Computed values

Within r2SCAN+rVV10, GaMe3 adsorbed on fluorinated monoclinic ZrO2(-111), with 18.0 F per nm² (intact molecule, surface coverage 0.75 nm^-2) (remark: the surface is metastable, as it has a lower form; a bond of the surface opens) is found to have a shortest bond from adsorbate C to surface Zr of 2.63 Å, a shortest bond from adsorbate H to surface Zr of 2.26 Å and a largest change in Ga-C bond length on adsorption of 0.113 Å.